Crystal & System & Functional & Remark & Vertical luminescence energy for conduction-band electron capture, initial defect charge +1 [eV] & Vertical excitation energy from the defect level to the CBM, initial charge state 0 [eV] & Vertical emission energy for radiative hole capture at charge state 0 [eV] & Franck-Condon photoionization energy for hole release from charge +1 [eV] \\
\hline
rutile GeO2 & Ir atom occupying a Ge lattice site, total spin moment of 2 μB in the +1 charge state and 1 μB in the 0 charge state & r2SCAN & such energies were too low in their lab check & 0.99 & 2.31 & 0.19 & 1.51 \\
Si & substitutional Cd atom, total spin moment of 3 μB in the +1 charge state and 2 μB in the 0 charge state & HSE06 & the spin is unsure; such energies were too low in their lab check & 0.83 & 1.08 & 0.06 & 0.31 \\